Q: What does LAK on r2SCAN geometries give for an O atom (bonded to 1 Ga and 3 Zn; 2.93 Å from the defect) at an O vacancy (charge 0; the missing O was bonded to 2 Ga and 2 Zn; nearest metals Ga at 1.5 Å, Zn at 1.8 Å, Zn at 1.9 Å, Ga at 2.4 Å and Zn at 3.5 Å) in InGaZnO₄ (amorphous, quench rate = 3 K/ps) (remark: such values missed their lab check; a learned potential made the glass)?
A: The ¹⁷O quadrupole coupling C_Q (eQV_zz/h) is -3.61 MHz.

Task: estimate the LAK on r2SCAN geometries result for an O atom (bonded to 1 In, 1 Ga and 2 Zn; 3.56 Å from the defect) at interstitial H (charge +1; as a hydroxyl; nearest metals Zn at 2.5 Å, In at 2.7 Å, In at 2.7 Å, In at 2.7 Å and Zn at 2.9 Å) in amorphous In-Ga-Zn oxide (In:Ga:Zn = 2:1:3) (remark: such values missed their lab check; a learned potential made the glass; includes a lasting rearrangement of the glass).
Answer: ¹⁷O quadrupole coupling C_Q (eQV_zz/h) -2.96 MHz

Q: What does HSE06 on r2SCAN geometries give for an O atom (bonded to 2 In, 1 Ga and 1 Zn at 1.92 to 2.26 Å) in amorphous In-Ga-Zn oxide (In:Ga:Zn = 2:2:1) (defect-free, quenched sample 7) (remark: such values missed their lab check; a learned potential made the glass)?
A: The ¹⁷O quadrupole coupling C_Q (eQV_zz/h) is 1.89 MHz.

Q: What does r²SCAN give for an O atom (neighbours In at 2.06 Å (which has 5 O), In at 2.10 Å (5 O), In at 2.13 Å (5 O); 2.61 Å from the defect) at an O vacancy (charge 0; the missing O was bonded to 2 In and 2 Ga; nearest metals Ga at 1.5 Å, Ga at 1.7 Å, In at 2.3 Å, In at 2.4 Å and Ga at 3.4 Å) in non-crystalline In–Ga–Zn oxide with [In]:[Ga]:[Zn] = 4:1:1 (remark: such values missed their lab check; a learned potential made the glass; the structure isn't a minimum in HSE06)?
A: The ¹⁷O quadrupole coupling C_Q (eQV_zz/h) is 4.52 MHz and the EFG tensor asymmetry is 0.23.

Q: What does r²SCAN give for an O atom (bonded to 1 In, 1 Ga and 2 Zn; 2.47 Å from the defect) at an O vacancy holding two H (charge 0; as two H on metals; the missing O was bonded to 3 In and 1 Zn; nearest metals Zn at 2.1 Å, In at 2.2 Å, In at 2.3 Å, In at 2.5 Å and Zn at 3.1 Å) in amorphous In-Ga-Zn oxide (In:Ga:Zn = 4:2:3) (remark: such values missed their lab check; a learned potential made the glass)?
A: The ¹⁷O quadrupole coupling C_Q (eQV_zz/h) is -2.09 MHz and the EFG tensor asymmetry is 0.83.

Task: estimate the r²SCAN result for an O atom (bonded to 3 In; 3.12 Å from the defect) at an O vacancy holding one H (charge +1; as H on metal; the missing O was bonded to 3 In and 1 Zn; nearest metals Zn at 2.0 Å, In at 2.2 Å, In at 2.5 Å, In at 2.5 Å and In at 3.6 Å) in non-crystalline In–Ga–Zn oxide with [In]:[Ga]:[Zn] = 3:1:2 (remark: such values missed their lab check; a learned potential made the glass).
Answer: ¹⁷O quadrupole coupling C_Q (eQV_zz/h) 5.49 MHz and EFG tensor asymmetry 0.31

Task: estimate the r2SCAN with semicore states result for an O atom (bonded to 4 Zn at 1.98 to 2.10 Å) in amorphous indium-zinc oxide (1:3 In:Zn) (quenched, defect-free, sample ID 2) (remark: such values missed their lab check; a learned potential made the glass).
Answer: ¹⁷O quadrupole coupling C_Q (eQV_zz/h) 5.16 MHz

Task: estimate the HSE06 on r2SCAN geometries result for an O atom (bonded to 3 Ga at 1.86 to 1.97 Å) in amorphous indium-gallium oxide (1:5 In:Ga) (quenched, defect-free, sample ID 1) (remark: such values missed their lab check; a learned potential made the glass).
Answer: ¹⁷O quadrupole coupling C_Q (eQV_zz/h) 6.89 MHz

Q: What does r²SCAN give for an O atom (bonded to 1 In, 1 Ga and 1 Zn at 1.83 to 2.12 Å) in non-crystalline In–Ga–Zn oxide with [In]:[Ga]:[Zn] = 1:1:2 (quenched, defect-free, sample ID 5) (remark: such values missed their lab check; a learned potential made the glass)?
A: The ¹⁷O quadrupole coupling C_Q (eQV_zz/h) is 5.65 MHz and the EFG tensor asymmetry is 0.24.

Q: What does LAK on r2SCAN geometries give for an O atom (bonded to 3 Ga; 2.94 Å from the defect) at an O vacancy (charge 0; the missing O was bonded to 3 Ga; nearest metals Ga at 1.6 Å, Ga at 1.6 Å, Ga at 1.9 Å, Ga at 3.4 Å and Ga at 3.5 Å) in glassy Ga₂O₃ (remark: such values missed their lab check; a learned potential made the glass; the sign means little, as η is near 1)?
A: The ¹⁷O quadrupole coupling C_Q (eQV_zz/h) is 3.98 MHz.

Q: What does LAK on r2SCAN geometries give for an O atom (bonded to 1 In and 2 Zn; 1.64 Å from the defect) at an O vacancy holding two H (charge +2; as one H on metal and a hydroxyl; the missing O was bonded to 2 In and 2 Zn; nearest metals Zn at 2.0 Å, In at 2.1 Å, In at 2.6 Å, Zn at 3.0 Å and Zn at 3.0 Å) in amorphous indium-zinc oxide (1:2 In:Zn) (remark: such values missed their lab check; a learned potential made the glass; the sign means little, as η is near 1)?
A: The ¹⁷O quadrupole coupling C_Q (eQV_zz/h) is -2.61 MHz.

Task: estimate the HSE06 on r2SCAN geometries result for an O atom (bonded to 4 Zn; 3.91 Å from the defect) at interstitial H (charge +1; as a hydroxyl; nearest metals Zn at 2.5 Å, Zn at 2.5 Å, Zn at 2.5 Å, Zn at 2.6 Å and Zn at 2.7 Å) in amorphous indium-zinc oxide (1:5 In:Zn) (remark: such values missed their lab check; a learned potential made the glass; the sign means little, as η is near 1).
Answer: ¹⁷O quadrupole coupling C_Q (eQV_zz/h) -1.75 MHz

Q: What does HSE06 on r2SCAN geometries give for an O atom (bonded to 2 In, 1 Ga and 1 Zn; 3.35 Å from the defect) at interstitial H (charge +1; as a hydroxyl; nearest metals In at 2.6 Å, In at 2.8 Å, Ga at 2.8 Å, In at 2.9 Å and Ga at 3.1 Å) in non-crystalline In–Ga–Zn oxide with [In]:[Ga]:[Zn] = 2:1:1 (remark: such values missed their lab check; a learned potential made the glass)?
A: The ¹⁷O quadrupole coupling C_Q (eQV_zz/h) is 4.11 MHz.

Q: What does r2SCAN with semicore states give for an O atom (bonded to 3 Ga and 1 Zn at 1.94 to 2.07 Å) in non-crystalline In–Ga–Zn oxide with [In]:[Ga]:[Zn] = 1:3:2 (quenched, defect-free, sample ID 3) (remark: such values missed their lab check; a learned potential made the glass)?
A: The ¹⁷O quadrupole coupling C_Q (eQV_zz/h) is -1.94 MHz.

Q: What does LAK on r2SCAN geometries give for an O atom (bonded to 2 In and 2 Zn; 3.80 Å from the defect) at an O vacancy holding two H (charge 0; as two H on metals; the missing O was bonded to 1 In and 3 Zn; nearest metals Zn at 1.9 Å, Zn at 1.9 Å, In at 2.1 Å, Zn at 2.2 Å and In at 3.6 Å) in non-crystalline In–Ga–Zn oxide with [In]:[Ga]:[Zn] = 5:1:6 (remark: such values missed their lab check; a learned potential made the glass)?
A: The ¹⁷O quadrupole coupling C_Q (eQV_zz/h) is -3.09 MHz.

Q: What does r²SCAN give for an O atom (bonded to 2 In and 1 Ga at 1.85 to 2.26 Å) in non-crystalline In–Ga–Zn oxide with [In]:[Ga]:[Zn] = 1:2:1 (quenched, defect-free, sample ID 2) (remark: such values missed their lab check; a learned potential made the glass)?
A: The ¹⁷O quadrupole coupling C_Q (eQV_zz/h) is 3.56 MHz and the EFG tensor asymmetry is 0.23.

Q: What does LAK on r2SCAN geometries give for an O atom (bonded to 3 In; 2.79 Å from the defect) at an O vacancy holding two H (charge +2; as one H on metal and a hydroxyl; the missing O was bonded to 3 In; nearest metals In at 2.1 Å, In at 2.1 Å, In at 2.3 Å, In at 3.4 Å and In at 3.6 Å) in amorphous indium-zinc oxide (5:1 In:Zn) (remark: such values missed their lab check; a learned potential made the glass; includes a lasting rearrangement of the glass)?
A: The ¹⁷O quadrupole coupling C_Q (eQV_zz/h) is 5.13 MHz.

Task: estimate the r²SCAN result for an O atom (bonded to 3 In; 2.95 Å from the defect) at an O vacancy holding one H (charge +1; as H on metal; the missing O was bonded to 4 In; nearest metals In at 2.2 Å, In at 2.2 Å, In at 2.5 Å, In at 3.1 Å and Zn at 3.4 Å) in non-crystalline In–Ga–Zn oxide with [In]:[Ga]:[Zn] = 10:1:1 (remark: such values missed their lab check; a learned potential made the glass).
Answer: ¹⁷O quadrupole coupling C_Q (eQV_zz/h) 4.48 MHz and EFG tensor asymmetry 0.23

Task: estimate the HSE06 on r2SCAN geometries result for an O atom (bonded to 3 In and 1 Zn at 1.97 to 2.31 Å) in amorphous In-Ga-Zn oxide (In:Ga:Zn = 5:1:3) (defect-free, quenched sample 3) (remark: such values missed their lab check; a learned potential made the glass).
Answer: ¹⁷O quadrupole coupling C_Q (eQV_zz/h) -1.87 MHz

Task: estimate the HSE06 on r2SCAN geometries result for an O atom (bonded to 1 In, 1 Ga and 1 Zn; 3.07 Å from the defect) at an O vacancy holding two H (charge +2; as one H on metal and a hydroxyl; the missing O was bonded to 1 In, 1 Ga and 2 Zn; nearest metals Ga at 1.9 Å, Zn at 2.0 Å, Zn at 2.2 Å, In at 3.1 Å and Ga at 3.5 Å) in non-crystalline In–Ga–Zn oxide with [In]:[Ga]:[Zn] = 1:3:6 (remark: such values missed their lab check; a learned potential made the glass).
Answer: ¹⁷O quadrupole coupling C_Q (eQV_zz/h) 4.63 MHz

Q: What does LAK on r2SCAN geometries give for an O atom (bonded to 2 In and 1 Ga at 1.84 to 2.08 Å) in amorphous indium-gallium oxide (2:1 In:Ga) (quenched, defect-free, sample ID 1) (remark: such values missed their lab check; a learned potential made the glass)?
A: The ¹⁷O quadrupole coupling C_Q (eQV_zz/h) is 5.08 MHz.

Task: estimate the HSE06 on r2SCAN geometries result for an O atom (bonded to 1 In, 1 Ga and 1 Zn; 3.33 Å from the defect) at interstitial H (charge +1; as a hydroxyl; nearest metals Ga at 2.5 Å, Zn at 2.5 Å, Zn at 2.6 Å, Zn at 2.7 Å and In at 2.8 Å) in amorphous In-Ga-Zn oxide (In:Ga:Zn = 1:1:4) (remark: such values missed their lab check; a learned potential made the glass).
Answer: ¹⁷O quadrupole coupling C_Q (eQV_zz/h) 5.20 MHz

Q: What does HSE06 on r2SCAN geometries give for an O atom (bonded to 3 In and 1 Ga; to 2 In and 1 Ga without the defect; 2.06 Å from the defect) at an O vacancy (charge +2; the missing O was bonded to 2 In and 2 Ga; nearest metals In at 2.2 Å, Ga at 2.4 Å, In at 2.5 Å, Ga at 2.6 Å and Ga at 3.4 Å) in amorphous indium-gallium oxide (3:1 In:Ga) (remark: such values missed their lab check; a learned potential made the glass; includes a lasting rearrangement of the glass)?
A: The ¹⁷O quadrupole coupling C_Q (eQV_zz/h) is 3.61 MHz.

Q: What does LAK on r2SCAN geometries give for an O atom (bonded to 1 In and 2 Ga at 1.83 to 2.22 Å) in amorphous indium-gallium oxide (1:1 In:Ga) (quenched, defect-free, sample ID 3) (remark: such values missed their lab check; a learned potential made the glass)?
A: The ¹⁷O quadrupole coupling C_Q (eQV_zz/h) is 5.46 MHz.